Cs2PtBi2 [Cmcm] was studied in revTPSS, where its mean electron mass equals 0.21 electron masses. ordered Mg0.25Hg0.75S0.5Se0.5 [Fmm2] was studied in DFT (r2SCAN), where its mean electron mass equals 0.07 electron masses. Cs2Te3 [Cmc21] (under uniaxial strain of +2% in the [100] direction, other dimensions fixed) was studied in AM05, where its mean electron mass equals 0.45 electron masses. Ba2YNbO6 [Fm-3m] (+2.4% biaxial strain in the (001) plane) was studied in TPSS (remark: doubtful), where its mean electron mass equals 0.72 electron masses. Within hybrid DFT (HSE06), K2CdSiSe4 [I-42m] is found to have a mean electron mass of 0.24 electron masses. Au3NbS3Se [R3m] was studied in M06-SX, where its mean electron mass equals 0.30 electron masses. ordered Sn0.25Si0.75O2 [Immm] (under uniaxial strain of -1.5% in the [100] direction) was studied in DFT (r2SCAN), where its mean electron mass equals 0.37 electron masses. C12H12S4 [P21/c] (at 2 GPa) was studied in rVV10 (remark: doubtful: the cell isn't fully relaxed), where its mean electron mass equals 9.27 electron masses.